{"formula": "4H-SiC", "sg": "P63mc", "case": "Ta on Si's site, 4H polytype, charge -1, spin 1, on the quasi-cubic site of Si, about C3v symmetry, nucleus: Si with 4 C at 1.83 to 1.90 Å, 3.14 Å from the atom with the most spin, mean of 6 alike", "xc": "DD-PBE0 on HSE06 geometries", "remark": "the isotropic part lacks core polarization", "isotropic part of the ²⁹Si hyperfine tensor [MHz]": -27.1, "²⁹Si anisotropic HFCC A_aniso (A∥ = A_iso + 2A_aniso) [MHz]": -1.13}
{"formula": "AlH₂(acac)* to AlH(acac)* + H* conversion on the (111) surface of platinum", "case": "acac: acetylacetonate", "xc": "harmonic transition-state theory on RPBE//rev-vdW-DF2", "remark": "the saddle is mainly another motion than the bond's breaking; the reactant is unbound in this method, so this means little", "log10 of the forward rate coefficient in s⁻¹ at 200 °C": 10.8, "log10 of the forward rate coefficient in s⁻¹ at 300 °C": 11.1, "log10 of the forward rate coefficient in s⁻¹ at 400 °C": 11.3}
{"formula": "perovskite SrHfO₃ containing 2 K-for-Sr substitution(s) and 1 O vacancy among 8 formula units", "case": "min-energy config. found, stress = 0, SG Pm, axes a_pc ≤ b_pc ≤ c_pc", "xc": "LDA", "remark": "the same calculation in PBEsol on the r2SCAN+rVV10 structure missed its lab check", "optical dielectric constant ε_opt (E ∥ a)": 4.33, "relative permittivity at optical frequencies for E ∥ b": 4.30, "ε_∞ along c": 4.39}
{"formula": "zircon-type ZrSiO₄", "case": "P_Si-V_O, charge 0, spin 1/2, about Cs symmetry, nucleus: O with 1 Si at 1.63 Å and 2 Zr at 2.12 to 2.28 Å, 5.77 Å from the atom with the most spin", "xc": "HSE", "oxygen-17 hyperfine interaction tensor eigenvalue closest to zero [MHz]": -10.9, "¹⁷O HFC principal value A_ii (second largest in magnitude) [MHz]": -11.1, "¹⁷O HFC principal value A_ii (greatest in magnitude) [MHz]": -13.0, "core contribution to the ¹⁷O Fermi contact term [MHz]": 0.09}
{"formula": "amorphous GaZnO_x (Ga/Zn = 5/1)", "case": "O atom (bonded to 2 Ga and 1 Zn; 3.50 Å from the defect) at interstitial H (charge -1; as H on metal; nearest metals Zn at 1.7 Å, Ga at 1.7 Å, Zn at 2.5 Å, Ga at 2.9 Å and Ga at 3.1 Å)", "xc": "r²SCAN", "remark": "not checked against measurements; a learned potential made the glass; usually not the lowest form at this charge; without the cell's charged background, about 0.2 eV higher per unit of positive charge; with the core hole its sign may differ", "O 1s XPS binding energy shift (initial-state approximation) referenced to the mean of all O sites in the defect-free film [eV]": -0.45, "defect-induced initial-state shift in the O 1s binding energy of the same atom [eV]": -0.39}
{"formula": "gaseous Ru(PF3)5⁻", "case": "doublet, anion of: pentakis(trifluorophosphine)ruthenium", "xc": "ωB97X-D3(BJ)", "Ru Hirshfeld charge [e]": -0.12, "least positive Hirshfeld charge on one trifluorophosphine ligand [e]": -0.20, "most positive Hirshfeld charge on one trifluorophosphine ligand [e]": -0.12, "Hirshfeld spin population on the Ru atom": 0.35, "lowest Hirshfeld spin population on one trifluorophosphine ligand": 0.06, "highest Hirshfeld spin population on one trifluorophosphine ligand": 0.43}
{"formula": "aqueous [Ba(OH)2(H2O)6]", "case": "square antiprismatic, singlet", "xc": "B3LYP-D4/C-PCM with 12 explicit outer waters", "average number of hydrogen bonds donated to outer-sphere water molecules": 10.5, "average number of hydrogen bonds accepted from outer-sphere water molecules": 6}
{"formula": "the reaction Rh(acac)(cod)* → Rh(CH3C(O)CHC(CH2)O)(cod)* + H* on Rh(211) precovered with 7.9 NH per nm²", "case": "1.78 nm² cell, acac: acetylacetonate, cod: 1,5-cyclooctadiene", "xc": "harmonic transition-state theory on optB88-vdW//rev-vdW-DF2", "remark": "the same calculation in rev-vdW-DF2 missed its lab check on clean surfaces' barriers; may be too fast, as any rise to the separated fragments isn't counted", "log10 of the forward rate coefficient in s⁻¹ at 200 °C": 0.3, "log10 of the forward rate coefficient in s⁻¹ at 300 °C": 2.4, "log10 of the forward rate coefficient in s⁻¹ at 400 °C": 3.8}
{"formula": "alpha-quartz silicon dioxide", "case": "S_O-V_O, charge +1, spin 1/2, about C1 symmetry, nucleus: Si with 3 O at 1.61 to 1.62 Å and 1 S at 2.10 Å, 3.45 Å from the atom with the most spin", "xc": "HSE", "remark": "this charge is never the stable one", "N↑ − N↓ in the atom's Voronoi cell [electrons]": 0.018, "s-projected spin magnetization within the atom's PAW sphere [electrons]": 0.003, "l = 1 component of the spin population in the atom's PAW sphere [electrons]": 0.005, "d-orbital spin population in the atom's PAW sphere [electrons]": 0.002}
{"formula": "heavily doped SiGe (F-43m) with 1.56% substitution of Ge by O ([O] = 3.7×10²⁰ cm⁻³)", "case": "ordered alloy, periodic array of neutral dopants, at the undoped r2SCAN lattice, site symmetry mm2, no spin-orbit coupling", "xc": "TASK on r2SCAN geometries", "remark": "not checked against measurements", "computed mean in-gap impurity-band position ⟨E_IB⟩ − E_VBM [eV]": 0.61, "computed lower edge of the impurity band (IB) in the bandgap relative to E_V [eV]": 0.41, "computed E_max(in-gap impurity band) − E_v [eV]": 0.84, "in-gap impurity band (IB) occupancy [%]": 0.0, "degree of localisation on O of the impurity band in the gap [%]": 1, "weight of the in-gap impurity band on the neighbors of O [%]": 42}
{"formula": "Si_Hf–V_O pair at the 180° (010) DW in polar o-phase HfO₂ (Pca2_1)", "case": "wall: tetragonal pattern retained and polar layers in register, charge: 0, defect positions: (0, 0, 0) and (0.25, -0.25, 0.25) in nonpolar parent cell, site: O (CN 3), wall area per complex: 53 Å²", "xc": "PBEsol on r2SCAN+rVV10 geometries", "remark": "not checked against measurements; the defect partly reverses its neighbours", "magnitude of ΔE between the domains on either side of the wall [eV]": 0.390}
{"formula": "slab model of the monoclinic HfO₂ (1̄11) surface (P21/c, free-standing, 6 cation layers)", "case": "H₂O-covered faces (2 per face), doped with 2 Gd on Hf sites and 1 O vacancy per 44 Å² cell, dopants in the topmost cation layer", "xc": "LDA on r2SCAN+rVV10 geometries", "remark": "not checked against measurements", "dopant formation energy with bixbyite Gd₂O₃ as source and monoclinic HfO₂ as sink [eV per Gd]": -0.255}
{"formula": "fluorinated bixbyite In2O3(111), with 10.1 F per nm²", "case": "recoil ejection of O from the surface, O bonded to 3 In atoms of the slab and 1.27 Å lower than the highest atom, initial velocity along the outward normal, 1.78 nm² supercell, T = 0 K", "xc": "HSE06 on r2SCAN geometries", "remark": "not checked against measurements", "energy cost of removing a neutral oxygen atom with all atomic positions fixed [eV]": 6.27}
{"formula": "aqueous reaction of water with the HfO₂ model cluster Hf(OH)₃-OHf(OH)₃ that breaks the Hf–O bond", "case": "hydrolysis pathway, in pure water, 2 extra water molecules treated explicitly", "xc": "ωB97M-V/SMD//B3LYP-D4", "remark": "this method missed its lab check; the metal has fewer neighbors than in many solids, so may react far more easily than its film; the metal may hold too few waters; ωB97M-V's barriers on metals are below measured ones; forms with a further bridge, which can be much lower, were left out", "gas-phase electronic term ΔE‡_gas of the Gibbs energy of activation at 25 °C [kJ mol⁻¹]": 75.9, "solvation contribution to the Gibbs free energy of activation (implicit solvent, 25 °C) [kJ mol⁻¹]": -20.4, "zero-point energy contribution to the Gibbs free energy of activation at 25 °C [kJ mol⁻¹]": -3.3, "ΔH_therm contribution to ΔG‡(25 °C) [kJ mol⁻¹]": -1.7, "−TΔ‡S (25 °C) [kJ mol⁻¹]": 2.8}
{"formula": "the gas-phase protolysis SiH(CH3)3 + PH3 → CH3SiH(CH3)PH2 + CH4", "xc": "CCSD(T)//ωB97X-D3(BJ)", "H(products) − H(reactants) at 298 K [kJ mol⁻¹]": -21.0}
{"formula": "a-InGaZnO (In:Ga:Zn = 2:1:2)", "case": "O atom (bonded to 1 In and 3 Zn at 1.98 to 2.46 Å), pristine, quenched model 7", "xc": "r2SCAN with semicore states", "remark": "such values missed their lab check; a learned potential made the glass", "oxygen-17 quadrupolar coupling C_Q [MHz]": 4.11}
{"formula": "CH₃-covered Al/Cu-terminated η2-CuAl(001) surface (axes b < c < a)", "case": "cell cross-section 1.23 nm^2", "xc": "r2SCAN+rVV10//rev-vdW-DF2", "remark": "not checked against measurements; the surface itself rearranges; at best metastable in rev-vdW-DF2; may be far too high, as forms that rebuild the surface were set aside", "integral adsorption energy per adsorbate at 10.6 nm⁻² (negative if bound) [eV]": -1.66}
{"formula": "amorphous Ga2O3", "case": "Ga atom (neighbours O at 1.87, 2.00, 2.05 and 2.06 Å; H at 1.52 Å; nearest metal Ga at 3.03 Å; 1.52 Å from the defect) at an O vacancy with one H 2.5 Å away (charge -1; as H on metal; the missing O was bonded to 3 Ga; the metals nearest to the vacant site are Ga at 1.1 Å, Ga at 1.6 Å, Ga at 2.5 Å, Ga at 3.1 Å and Ga at 3.4 Å)", "xc": "r²SCAN", "remark": "such values missed their lab check; a learned potential made the glass; metals trap two of the electrons", "C_Q(⁷¹Ga) [MHz]": -39.4, "asymmetry η_Q of the quadrupole coupling tensor": 0.32}
{"formula": "polar orthorhombic (Pca21) HfO2 with Y on 6.25% of the cation sites and compensating vacancies on 1.56% of the O sites, with the dopants filling adjacent cation planes in turn, normal to the polar phase's c axis", "case": "stress-free, Hf30Y2O63 cell, uniform polarization reversal with oxygen crossing the cation planes, through Pbcm", "xc": "LDA", "remark": "the same calculation in r2SCAN+rVV10 missed its lab check; real films switch at far lower fields", "intrinsic E_c from the steepest slope of the path (forward) [MV/cm]": 17.5, "backward-switching intrinsic E_c, from the steepest gradient of the energy–polarization path [MV/cm]": 17.5}
{"formula": "hexagonal Os (osmium)", "sg": "P6₃/mmc, hexagonal", "case": "free-standing (0001) nanofilm (thickness 1.08 nm), slab of 5 atomic layers, ordered N adlayer (7.7 atoms/nm²) on the top surface, 300 K, transport along [112̄0]", "xc": "PBEsol on rescaled r2SCAN geometries", "remark": "not checked against measurements", "ballistic conductance divided by width (G_b/W) [G₀/nm]": 15.1, "ballistic conductance normalised to cross-sectional area [×10¹⁵ S/m²]": 1.09, "ratio of ballistic conductance per cross-sectional area to that of the bulk": 0.917, "conductivity relative to bulk at the same constant relaxation time": 0.602, "ballistic conductance normalized to the clean-film value in the same crystallographic direction": 0.683}
{"formula": "a-InGaZnO (In:Ga:Zn = 3:2:1)", "case": "In atom (bonded to 6 O; 2.71 Å from the defect) at interstitial H (charge +1; as a hydroxyl; nearest metals Ga at 2.5 Å, In at 2.7 Å, Zn at 2.8 Å, Ga at 3.1 Å and In at 3.1 Å)", "xc": "LAK on r2SCAN geometries", "remark": "such values missed their lab check, which had only other elements; a learned potential made the glass; includes a lasting rearrangement of the glass", "¹¹⁵In quadrupolar coupling constant C_Q [MHz]": -198}
{"formula": "O at an interstitial site near the interface between (0001)-oriented 4H-SiC and its Al₂O₃ overlayer", "case": "depth 5.0 Å into 4H-SiC measured from interface 2, the (0001̄) C face of 4H-SiC facing Al₂O₃, 1 C and 2 Si bonding partners at charge +2, 3 Si at charge -2", "xc": "HSE", "remark": "one site in one model; this method missed its lab check", "A_iso(C1̄3) at the site of maximum spin density, q = +1 [MHz]": 78.3}
{"formula": "Br-covered Si(111)", "case": "reaction H(g) + Br* → HBr(g) (abstraction by a radical) at a surface Si atom, 1.15 nm² cell", "xc": "HSE06-D3(BJ)//r2SCAN+rVV10", "remark": "not checked against measurements; its electronic state is in doubt", "E_ads before reaction (negative = bound) [eV]": -0.32}
{"formula": "cubic AlSb (aluminum antimonide)", "sg": "F4̄3m, cubic", "case": "Al-site Sb in the core of the 90° Al-core Shockley partial, Burgers vector 1/6⟨112⟩, line along ⟨110⟩, glide plane (111), core structure: glide set, with the double-period reconstruction, one defect per 17.5 Å of line", "xc": "HSE06 on r2SCAN geometries", "remark": "the same calculation in r2SCAN missed its lab check in Si; includes the potential of a charged line, which depends on the cell", "E_b to the dislocation (E_b > 0 attractive), E_F − E_VBM = 0.37 eV [eV]": 1.72, "E_b to the dislocation (E_b > 0 attractive), E_F − E_VBM = 1.15 eV [eV]": 1.13}